First-principles data

[PBEsol] BaSrZr2O6 [Amm2, no. 38]: volume = 14.4 Å³/atom
[SevenNet-0 (machine-learned potential)] BaSbH [P1], +1.5% biaxial strain in the (010) plane: volume = 30.0 Å³/atom
[SevenNet-l3i5+D3(BJ) (machine-learned potential)] AuBi3O6 [P2/m, no. 10]: volume = 15.3 Å³/atom
[PBEsol] PdIr3GeSi3 [R3, no. 146]: volume = 13.6 Å³/atom